First-principles data

At the r2SCAN level, Ce-doped monoclinic HfO2 (P21/c) with 12.5% of cation sites substituted (on a (111) polar-phase template at +2% epitaxial strain, in its own energetically favored orientation, one Hf28Ce4O64 quasirandom configuration) (remark: not checked against measurements) shows a mean static permittivity (at fixed strain) of 21.1, a static permittivity normal to the film (at fixed strain, with its long axis at about 55° to the film's normal, its twofold axis at about 55° to the film's normal and the normal within its obtuse angle) of 22.0, a mean optical permittivity of 4.97, a lowest principal static permittivity (at fixed strain) of 18.2, a middle principal static permittivity (at fixed strain) of 21.9 and a highest principal static permittivity (at fixed strain) of 23.1.

According to LDA, tetragonal (P42/nmc) Hf0.5Zr0.5O2 with Al on 6.25% of the cation sites and W on 3.12% of the cation sites (stress-free, one quasi-random Zr15Hf14Al2WO64 cell) (remark: the same calculation in r2SCAN+rVV10 missed its lab check; the tetragonal cell is distorted, and is tetragonal only on average; the cell is held, and may deform if free) has a mean static permittivity (at fixed strain) of 41.5, a lowest principal static permittivity (at fixed strain) of 20.1, a middle principal static permittivity (at fixed strain) of 43.0 and a highest principal static permittivity (at fixed strain) of 61.3.

At the r²SCAN+rVV10 level, tetragonal (P42/nmc) HfO2 with La on 6.25% of the cation sites and Nb on 6.25% of the cation sites (clamped to the polar phase's (001) plane at 0% biaxial strain, in its own lowest orientation, one quasi-random Hf28La2Nb2O64 cell) (remark: this method missed its lab check; the tetragonal cell is distorted, and is tetragonal only on average) shows a mean static permittivity (at fixed strain) of 65.9, a static permittivity normal to the film (at fixed strain, with its fourfold axis in the film's plane) of 94.2, a lowest principal static permittivity (at fixed strain) of 19.9, a middle principal static permittivity (at fixed strain) of 54.2 and a highest principal static permittivity (at fixed strain) of 123.8.

According to r2SCAN, Ce-doped polar orthorhombic HfO2 (Pca2₁) with Ce on 6.25% of cation sites ((111) layer biaxially strained by -1%, one Hf30Ce2O64 quasirandom cell, no configurational averaging) (remark: not checked against measurements) has a mean static permittivity (at fixed strain) of 22.2, a static permittivity normal to the film (at fixed strain) of 23.1, a mean optical permittivity of 4.86, a static permittivity along the long axis a (at fixed strain) of 19.7, a static permittivity along b (at fixed strain) of 24.0 and a static permittivity along the polar axis c (at fixed strain) of 23.0.

According to LDA, (La, Nb) co-doped monoclinic Hf0.5Zr0.5O2 (P21/c) with 12.5% La and 12.5% Nb on the cation sites (stress-free, Hf12Zr12La4Nb4O64 SQS supercell, one configuration) has a mean static permittivity (at fixed strain) of 21.8, a lowest principal static permittivity (at fixed strain) of 17.3, a middle principal static permittivity (at fixed strain) of 22.7 and a highest principal static permittivity (at fixed strain) of 25.3.

According to r2SCAN, polar orthorhombic (Pca21) HfO2 with Y on 6.25% of the cation sites and compensating vacancies on 1.56% of the O sites ((111) layer biaxially strained by +3%, one Hf30Y2O63 quasirandom cell, no configurational averaging) (remark: not checked against measurements) has a mean static permittivity (at fixed strain) of 29.3, a static permittivity normal to the film (at fixed strain) of 26.5, a mean optical permittivity of 4.60, a static permittivity along the long axis a (at fixed strain) of 20.5, a static permittivity along b (at fixed strain) of 30.3 and a static permittivity along the polar axis c (at fixed strain) of 37.2.

According to HSE06, charge-compensated Pb-doped tetragonal HfO2 (P42/nmc) with Pb on 9.38% of cation sites and vacancies on 4.69% of O sites (stress-free, Hf29Pb3O61 SQS supercell, one configuration) (remark: the same calculation in r2SCAN+rVV10 missed its lab check; the tetragonal cell is distorted, and is tetragonal only on average) has a mean static permittivity (at fixed strain) of 28.3, a lowest principal static permittivity (at fixed strain) of 23.3, a middle principal static permittivity (at fixed strain) of 28.0 and a highest principal static permittivity (at fixed strain) of 33.5.

According to r²SCAN+rVV10 with PBEsol's Born charges and ε∞, perovskite-phase SrTiO3 with Zr occupying 1 of the Ti sites in 4 formula units (film: (001), lattice clamped to: SrRuO3, space group: P4, axes: pseudocubic a ≤ b, single domain, 0 K, fixed strain) (remark: this method missed its lab check; functionals give different space groups; for one orientation of the dopants; the cell is polar, so this may be a frozen ferroelectric's response; omits the quantum motion that keeps real SrTiO3 non-polar) has a mean static permittivity of 290, a static permittivity normal to the film of 42.1, a static permittivity along a of 414, a static permittivity along b of 414 and a static permittivity along c of 42.1.